* monoclinic W2CuGdO8 (P2/c): r2SCAN+U mass per unit volume 8.01 g/cm3, decomposition energy ΔE_d (compound minus competing phases) 22 meV/atom
* tetragonal Ir8WTm (P4/m): r²SCAN mass per unit volume 20.71 g/cm3, electronic density of states at the Fermi level N(E_F) 0.669 per eV per atom
* MgTiRh6B (F-43m): GGA-PBEsol mass per unit volume 9.72 g/cm3, electronic density of states at the Fermi level N(E_F) 0.58 per eV per atom
* hexagonal BiAgCa (P63mc): r²SCAN mass per unit volume 7.42 g/cm3, decomposition energy ΔE_d (compound minus competing phases) -26 meV/atom, cohesive energy per atom 3.06 eV atom⁻¹
* tetragonal AgKTe (P4/nmm): r2SCAN+rVV10 mass per unit volume 5.11 g/cm3, decomposition energy ΔE_d (compound minus competing phases) 15 meV/atom, cohesive energy per atom 2.93 eV atom⁻¹
* orthorhombic Be2YF7 (Cmmm): GGA-PBE mass per unit volume 1.86 g/cm3, decomposition energy ΔE_d (compound minus competing phases) 16 meV/atom, cohesive energy per atom 5.56 eV atom⁻¹
* monoclinic FeMo2CsAs3 (P21/m): r2SCAN+rVV10 mass per unit volume 5.77 g/cm3, decomposition energy ΔE_d (compound minus competing phases) 102 meV/atom, cohesive energy per atom 4.12 eV atom⁻¹, electronic density of states at the Fermi level N(E_F) 0.30 per eV per atom
* rhombohedral VSiC2 (R-3m): r²SCAN mass per unit volume 4.94 g/cm3, decomposition energy ΔE_d (compound minus competing phases) 581 meV/atom, cohesive energy per atom 6.01 eV atom⁻¹, electronic density of states at the Fermi level N(E_F) 0.31 per eV per atom
* K3RuO4 (P-1): r²SCAN mass per unit volume 3.43 g/cm3, decomposition energy ΔE_d (compound minus competing phases) 15 meV/atom, cohesive energy per atom 3.98 eV atom⁻¹
* monoclinic PdCuSr2O4 (P21/m): r2SCAN+rVV10 mass per unit volume 5.86 g/cm3, decomposition energy ΔE_d (compound minus competing phases) 66 meV/atom, cohesive energy per atom 4.89 eV atom⁻¹
* tetragonal ReVBr6 (P42/m): r2SCAN+U+rVV10 mass per unit volume 4.95 g/cm3, decomposition energy ΔE_d (compound minus competing phases) 42 meV/atom
* monoclinic ordered SrHf0.5Zr0.5O3 (P21/c), non-spin-polarized: r²SCAN mass per unit volume 6.52 g/cm3, cohesive energy per atom 6.89 eV atom⁻¹
* rhombohedral SnTl4BaPo4 (R-3m): r2SCAN+rVV10 mass per unit volume 8.25 g/cm3, decomposition energy ΔE_d (compound minus competing phases) 62 meV/atom, cohesive energy per atom 2.99 eV atom⁻¹
* monoclinic copper germanium telluride (Cc): r²SCAN mass per unit volume 6.01 g/cm3, decomposition energy ΔE_d (compound minus competing phases) 12 meV/atom, cohesive energy per atom 3.20 eV atom⁻¹, electronic density of states at the Fermi level N(E_F) 0.07 per eV per atom [measured: Cu2GeTe3 (phase not stated): density = 5.92 g/cm³]
* tetragonal Tc4TaP2 (P42/mnm): r²SCAN mass per unit volume 10.49 g/cm3, decomposition energy ΔE_d (compound minus competing phases) 177 meV/atom, cohesive energy per atom 6.07 eV atom⁻¹, electronic density of states at the Fermi level N(E_F) 0.60 per eV per atom
* RbAuI2Br (C2/m), no spin: r2SCAN+rVV10 mass per unit volume 5.54 g/cm3, cohesive energy per atom 2.63 eV atom⁻¹